DFT results

Compound & Symmetry & System & Method & Remark & Result \\
\hline
trigonal FeCoNi & P3m1, #156 & - & optB88-vdW & - & density of states N(E) averaged over approximately E$_F$ ± 0.4 eV 1.304 states/eV per atom; near-E$_F$ spin polarization -40.72 %; maximum site-projected spin moment 2.270 μ_B \\
triclinic Be$_{10}$ZnCdO$_{12}$ & P1, #1 & - & PBE & - & atomic volume 8.1 A^3/atom \\
high-temperature lanthanum borate & - & (010) surface plane, thickness t = 5.1 Å & HSE06+D3(BJ) & - & calculated minimum vertical band gap 5.312 eV \\
monoclinic Sn$_2$GeSe$_6$ & C2/m, #12 & free-standing 2D crystal, 2-layer stack & HSE06+D3(BJ) & - & electron affinity χ 5.41 eV \\
rhombohedral ordered InP$_{0.75}$As$_{0.25}$ & R$\bar{3}$m, #166 & neutral O interstitial, 32-atom cell, chemical potentials of the pure elements & SevenNet-0 (machine-learned potential) & - & energy of formation -1.54 eV \\
orthorhombic Cd$_3$In & Immm, #71 & (010) surface plane, thickness t = 11.1 Å & PET-OMAD-S (machine-learned potential) & - & surface formation energy 0.36 J/m^2 \\
trigonal In$_3$P$_2$As & P3m1, #156 & neutral As vacancy, 24-atom cell, chemical potentials of the pure elements & TPSS & doubtful: it includes the strain energy of another functional's geometry & energy of formation 2.18 eV \\
H4SnN2F2 & C2/m & sheet, 1 layer & r2SCAN+D3(BJ) & - & calculated minimum vertical band gap 4.356 eV \\
monoclinic GeSi$_2$N$_4$ & P2$_1$/m, #11 & (010) surface plane, thickness t = 4.4 Å & revPBE+D3 & - & ionization potential 5.71 eV \\
rhombohedral PdIr & R$\bar{3}$m, #166 & (10$\bar{1}$1) surface plane, thickness t = 9.4 Å & PBEsol & - & E$_{vac}$ − E$_F$ 5.24 eV \\
tetragonal HfZrTiGeO$_8$ & I$\bar{4}$, #82 & - & PBEsol+U & - & calculated energy gap 3.36 eV \\
monoclinic ordered Ge$_{0.5}$Si$_{2.5}$N$_4$ & Pm, #6 & - & HSE06 & - & calculated widest DOS gap near the Fermi level E$_F$ 5.481 eV; calculated E$_{LUMO}$ − E$_{HOMO}$ 5.481 eV \\
HgTeWO6 & P-421m & (100) surface, 8.0 Å film & PBE & - & surface formation energy 0.35 J/m^2 \\
AuGaAl & - & thin film exposing the (110) face, ~11 Å thick, outermost Al replaced by In & PBEsol & - & E$_{vac}$ − E$_F$ 4.36 eV \\
monoclinic ordered Sb$_2$Se$_{1.5}$Te$_{1.5}$ & C2/m, #12 & (010) surface plane, thickness t = 8.3 Å & PBEsol+D3 & doubtful: it includes the strain energy of another functional's geometry & surface formation energy 0.60 J/m^2 \\
YNi2B2C & I4/mmm & (100) surface, 5.3 Å film & PBE & - & density of states N(E) averaged over approximately E$_F$ ± 0.2 eV 0.536 states/eV per atom \\